Crystal; Space group; Case; Functional; Remark; Result
intermediate complex in the ligand exchange RuCl4 + AlI3 → RuCl3I + AlClI2 in the gas phase; -; singlet state, old and new bonds both present; PW6B95-D3(BJ)//ωB97X-D3(BJ); "not checked against measurements; a ground state's spin is unsure; spin-contaminated"; enthalpy at 298 K relative to the separated reactants -109.2 kJ/mol
wurtzite AlN; P63mc; Ti on Al's site next to Zn on Al's site, charge -1, spin 1/2, about Cs symmetry, nucleus: Ti with 4 N at 1.90 to 2.10 Å, part of the defect and with the most spin; HSE06; "transition-metal guests' couplings missed their lab check; the orbital term is left out, and may be large"; axial ⁴⁷Ti hyperfine coupling b (A∥ = a + 2b) 16.0 MHz
In-Ga-O in the amorphous phase (In:Ga at. ratio 3:1); -; "O atom (bonded to 4 In; 2.66 Å from the defect) at an O vacancy holding one H (charge +1; as H on metal; the missing O was bonded to 4 In; nearest metals In at 1.9 Å, In at 2.3 Å, In at 2.6 Å, In at 2.8 Å and In at 3.3 Å)"; LAK on r²SCAN geometries; "such values missed their lab check; a learned potential made the glass; the sign means little, as η is near 1"; quadrupole coupling C_Q of ¹⁷O 0.87 MHz
monolayer MoS2 capped with amorphous Al2O3; -; "O dangling bond (backed by two Al) (charge 0; spin moment 1 μB; 1.7 Å into the amorphous Al2O3 from the interface; nearest its centre are O at 0.0 Å, Al at 1.8 Å and Al at 1.9 Å) in a stack"; PBEsol on HSE06+D3(BJ) geometries; "atoms' shifts narrowly missed their lab check; one small model of the interface"; "initial-state O 1s binding-energy shift caused by the defect (one atom 4.0 Å from the defect's centre) 0.06 eV; initial-state Al 2p binding-energy shift caused by the defect (one atom 4.0 Å from the defect's centre) -0.12 eV; initial-state Al 2p binding-energy shift caused by the defect (one atom 4.1 Å from the defect's centre) 0.08 eV; initial-state O 1s binding-energy shift caused by the defect (one atom 4.2 Å from the defect's centre) -0.07 eV"
rhombohedral LaAlO3; R-3c; F on O's site next to Mg on Al's site, in its lowest form at each charge; HSE06; "rough, as the host's stress is far from linear; not checked against measurements"; "relaxation volume (charge +1, Fermi level at the valence band top) 7.9 Å³; relaxation volume (charge +1, Fermi level at the conduction band bottom) 6.4 Å³"
an extra Pt atom in fluorosilicate glass (SiOF) with 7% F; -; charge +1, Fermi level at mid-gap, mean over cells' lowest sites; r2SCAN; "not checked against measurements; the glass is a bond-switching model"; "solution energy (against bulk Pt) 4.63 eV; solution energy (against a free Pt atom) -1.04 eV"
corundum (alumina); -; Co-on-Al substitution (Co_{Al}), charge -2, spin 1, about C3 symmetry, nucleus: O with 3 Al at 1.78 to 1.90 Å and 1 Co at 2.18 Å, 2.18 Å from the atom with the most spin, mean of 3 alike; r²SCAN on HSE06 geometries; in a test radical the isotropic part was over 25% off the all-electron value; "isotropic ¹⁷O hyperfine coupling a -19.9 MHz; axial ¹⁷O hyperfine coupling b (A∥ = a + 2b) -3.04 MHz"
cadmium telluride; -; interstitial H (H_{i}), net spin moment: 1 μB for charge 0, 0 μB for charge -1; r2SCAN; "one charge is never the lowest (negative U); from an extrapolated curve; such values missed their lab check"; "relaxation energy (charge 0, from the geometry of charge -1) 0.56 eV; relaxation energy (charge -1, from the geometry of charge 0) 1.65 eV"
A-type lanthanum oxide; -; Ni-on-La substitution (Ni_{La}), M_tot = 2 μ_B at q = -1, M_tot = 1 μ_B at q = -2, metastable state at q = -1; HSE06; it has rearranged away from the named sites; "mass-weighted displacement ΔQ between the charge states (-1/-2) 3.46 amu^½ Å; largest displacement of an atom between the charge states (-1/-2) 0.30 Å"
reaction Ir(MeCp)(chd)* → Ir(cyclo[C(CH2)CHCHCHCH])(chd)* + H* on Ir(211) precovered with 7.7 O per nm²; -; 1.82 nm² cell, chd: 1,3-cyclohexadiene; harmonic transition-state theory on r²SCAN+rVV10//rev-vdW-DF2; "the same calculation in rev-vdW-DF2 missed its lab check on clean surfaces' barriers; an adsorbate's ring lies on the surface, and has nearly left its metal; an adsorbed state may be short-lived; may be too fast, as any rise to the separated fragments isn't counted"; "log10 of the forward rate constant in s⁻¹ (200 °C) 4.6; log10 of the forward rate constant in s⁻¹ (300 °C) 6.0; log10 of the forward rate constant in s⁻¹ (400 °C) 7.0"
In-Zn-O in the amorphous phase (In:Zn at. ratio 2:1); -; O atom (of those within 4 Å) whose 1s level changes most at an O vacancy (charge 0); LAK with a full core hole on r²SCAN geometries; "such values missed their lab check; a learned potential made the glass; some sites may ionize in a larger cell; some sites aren't minima in HSE06; some sites include a lasting rearrangement of the glass"; "scatter (1σ) of the shift of the centroid of the O K-edge absorption (over 23 sites) 0.15 eV; shift of the centroid of the O K-edge absorption (relative to the same atom without the defect, mean over the 7 sites where it's bonded to 3 In) -0.02 eV; shift of the centroid of the O K-edge absorption (relative to the same atom without the defect, mean over the 6 sites where it's bonded to 3 In and 1 Zn) -0.12 eV; shift of the centroid of the O K-edge absorption (relative to the same atom without the defect, mean over the 5 sites where it's bonded to 4 In) -0.14 eV"
cubic Y2O3; Ia-3; Al on Y's site next to a vacancy of O, charge -1, spin 1/2, on the Y site with 6 O at a mean 2.28 Å, about C1 symmetry, nucleus: Y with 5 O at 2.24 to 2.36 Å, with the most spin; HSE06; "hardly checked against measurements for such a metal; the orbital term is left out, and may be large; the isotropic part lacks core polarization"; "principal ⁸⁹Y hyperfine value (smallest in size) -10.9 MHz; principal ⁸⁹Y hyperfine value (middle in size) -15.7 MHz; principal ⁸⁹Y hyperfine value (largest in size) -25.6 MHz"